Simulation summary

We ran r²SCAN on r²SCAN+rVV10 geometries on a surface O atom (bonded to H and Si, and to Al of the adsorbate; 0.1 Å above the adsorbate-free surface's top heavy atom) beside intact adsorbed AlMe2(OiPr) on silanol-terminated SiO₂ (α-cristobalite, (101) face) with 4.9 single ≡Si–OH sites per nm² (adsorption density 0.61 nm⁻²) and found that its Q_Bader of O (ground state) is -1.55 e and its q_Bader(O) with the core hole (hole charge included) is -1.06 e. We ran r²SCAN on r²SCAN+rVV10 geometries on an O atom (bonded to 2 Si of the surface) of adsorbed atomic O on clean (0001) surface of β-Si₃N₄ (adsorption density 0.67 nm⁻²) (remark: the surface is metastable, as it has a lower form; a bond of the surface opens) and found that its Q_Bader of O (ground state) is -1.61 e, its q_Bader(O) with the core hole (hole charge included) is -0.92 e and its adsorbate Bader electron gain in the core-hole state (overstates charge transfer) is 0.31. When a surface O atom (bonded to H and 2 Al, and to Zr of the adsorbate; level with the adsorbate-free surface's top heavy atom) beside the adsorbed product of the step O-H* + O-ZrCl3* → (O)2ZrCl2* + HCl (earlier: ZrCl4 binds at O-H and loses Cl as HCl) on hydroxylated α-Al₂O₃(0001) (15.3 bridging OH/nm²) (adsorption density 0.73 nm⁻²) is calculated with r²SCAN on r²SCAN+rVV10 geometries (remark: the product may have lower forms), the Q_Bader of O (ground state) is -1.49 e and the q_Bader(O) with the core hole (hole charge included) is -1.07 e. We ran r²SCAN on r²SCAN+rVV10 geometries on a surface O atom (bonded to Zn and Ga, and to C of the adsorbate; 0.4 Å below the adsorbate-free surface's top heavy atom) beside intact adsorbed CF2 on non-crystalline InGaZnO₄ carrying 6.9 OH per nm² of surface (adsorption density 0.86 nm⁻²) (remark: one small patch, and a learned potential made the glass; the surface is metastable, as it has a lower form; a bond of the surface opens) and found that its Q_Bader of O (ground state) is -1.23 e and its q_Bader(O) with the core hole (hole charge included) is -0.74 e. We ran r2SCAN meta-GGA on Zn on Mg's site in MgO (space group Fm-3m) (charge 0, atom: O with 5 Mg at 2.08 to 2.10 Å and 1 Zn at 2.13 Å, 2.1 Å from the defect) and found that its QTAIM atomic charge of O in the ground state is -1.61 e and its Bader charge difference Δq of O (defective minus pristine crystal) is 0.06 e. We ran r2SCAN meta-GGA on F on O's site next to In on Hf's site in monoclinic HfO2 (space group P21/c) (charge 0, on the O site with 3 Hf at 2.04 to 2.14 Å) and found that its net Bader charge of one oxygen atom located 3.1 Å from the centre of the defect is -1.30 e, its mean QTAIM charge q(O) of 2 atoms 3.2 Å from the centre of the defect is -1.35 e, its net Bader charge of one oxygen atom located 3.3 Å from the centre of the defect is -1.33 e, its net Bader charge of one oxygen atom located 3.6 Å from the centre of the defect is -1.30 e, its mean QTAIM charge q(O) of 2 atoms 3.7 Å from the centre of the defect is -1.33 e and its net Bader charge of one oxygen atom located 3.8 Å from the centre of the defect is -1.35 e. When an O atom (bonded to C, and to Ru of the surface; one of 3 alike) of intact adsorbed W(CO)6 on Ru(0001), with a quarter layer of O in hcp hollows (2×2) (coverage 0.99 per nm²) is calculated with r²SCAN on r²SCAN+rVV10 geometries (remark: at best metastable, as a reacted form is lower), the Q_Bader of O (ground state) is -1.11 e, the q_Bader(O) with the core hole (hole charge included) is -0.74 e and the adsorbate Bader electron gain in the core-hole state (overstates charge transfer) is 0.86. We ran r2SCAN meta-GGA on a defect pair of H at an interstitial site and Mg substituting for Zr in monoclinic ZrO₂ (net charge -1 e) and found that its net Bader charge of one oxygen atom located 3.0 Å from the centre of the defect is -1.38 e, its net Bader charge of one zirconium atom located 3.1 Å from the centre of the defect is 2.66 e, its net Bader charge of one oxygen atom located 3.2 Å from the centre of the defect is -1.36 e, its mean QTAIM charge q(O) of 2 atoms 3.3 Å from the centre of the defect is -1.30 e, its net Bader charge of one zirconium atom located 3.3 Å from the centre of the defect is 2.64 e and its net Bader charge of one oxygen atom located 3.6 Å from the centre of the defect is -1.37 e. When a defect pair of a Sn vacancy and Nb substituting for Sn in rutile SnO₂ (space group P4₂/mnm, no. 136) (net charge -3 e) is calculated with r2SCAN meta-GGA, the mean QTAIM charge q(O) of 2 atoms 1.4 Å from the centre of the defect is -1.11 e, the mean QTAIM charge q(O) of 2 atoms 2.6 Å from the centre of the defect is -1.18 e, the mean QTAIM charge q(O) of 2 atoms 2.7 Å from the centre of the defect is -1.28 e, the mean QTAIM charge q(O) of 4 atoms 3.5 Å from the centre of the defect is -1.27 e, the net Bader charge of one oxygen atom located 3.9 Å from the centre of the defect is -1.29 e and the mean QTAIM charge q(Sn) of 2 atoms 4.5 Å from the centre of the defect is 2.54 e. When an O atom (bonded to B and C; one of 3 alike) of gaseous triethoxyborane (B(OEt)3) (isolated molecule) is calculated with r²SCAN on r²SCAN+rVV10 geometries, the Q_Bader of O (ground state) is -1.38 e and the q_Bader(O) with the core hole (hole charge included) is -0.78 e. We ran r2SCAN meta-GGA on a defect pair of H at an interstitial site and an O vacancy in cuprite (Cu₂O) (charge -1, atom: O with 4 Cu at 1.82 to 1.89 Å, 2.5 Å from the defect) and found that its QTAIM atomic charge of O in the ground state is -1.10 e and its Bader charge difference Δq of O (defective minus pristine crystal) is 0.00 e. We ran r²SCAN on r²SCAN+rVV10 geometries on an O atom (bonded to C and Hf; one of 4 alike) of gaseous tetraisopropoxohafnium (Hf(OiPr)4) (isolated molecule) and found that its Q_Bader of O (ground state) is -1.26 e and its q_Bader(O) with the core hole (hole charge included) is -0.71 e. We ran r2SCAN meta-GGA on the V_C–O complex in WC (space group P6̄m2, no. 187) (O coordinated by 6 W and 8 C) and found that its QTAIM atomic charge q(O) is -1.24 e and its V_Bader(O) is 8.6 Å^3. When a surface O atom (bonded to H and 2 Ir; donating an H bond to O; 0.4 Å above the adsorbate-free surface's top heavy atom) beside reacted CF3COOH (split into C2F3O2 (on Ir) and H (on O)) on (2×2) phase of fcc-site O on Ir(111) at 1/4 ML coverage (adsorption density 0.98 nm⁻²) is calculated with r²SCAN on r²SCAN+rVV10 geometries (remark: other products may be lower), the Q_Bader of O (ground state) is -1.05 e and the q_Bader(O) with the core hole (hole charge included) is -0.78 e. We ran r²SCAN on r²SCAN+rVV10 geometries on a surface O atom (bonded to H and 2 Zn; accepting an H bond from O; 0.2 Å above the adsorbate-free surface's top heavy atom; one of 2 alike) beside reacted InMe3 (split into C2H6In (on O) and CH3 (on Zn)) on hydroxylated wurtzite ZnO(0001), with 5.6 bridging OH per nm² (coverage 0.92 per nm²) (remark: the slab has an unscreened polarization field; other products may be lower) and found that its Q_Bader of O (ground state) is -1.29 e and its q_Bader(O) with the core hole (hole charge included) is -0.81 e. We ran r²SCAN on r²SCAN+rVV10 geometries on an O atom (bonded to H and C, and to Rh of the surface) of intact adsorbed CF3COOH on bare Rh(111) slab (adsorption density 1.01 nm⁻²) and found that its Q_Bader of O (ground state) is -1.09 e, its q_Bader(O) with the core hole (hole charge included) is -0.78 e and its adsorbate Bader electron gain in the core-hole state (overstates charge transfer) is 0.59. When interstitial O in Cu (space group Fm-3m) (108-site supercell) is calculated with r2SCAN meta-GGA, the QTAIM atomic charge q(O) is -1.14 e, the shortest oxygen-copper distance is 1.97 Å, the nearest-neighbour coordination of oxygen is 6, the relaxation volume ΔV_rel is 11.6 Å^3 and the isotropic part of the elastic dipole tensor is 11.8 eV. When a surface O atom (bonded to 2 Ti; 0.9 Å below the surface's top heavy atom; one of 6 alike) of hydroxylated anatase TiO2(001), with 4.7 terminal OH per nm² is calculated with r²SCAN on r²SCAN+rVV10 geometries (remark: the real surface's full reconstruction is left out), the Q_Bader of O (ground state) is -1.07 e, the q_Bader(O) with the core hole (hole charge included) is -0.68 e and the highest minus lowest initial-state O 1s core-level shift (CLS) among like atoms is 0.28 eV.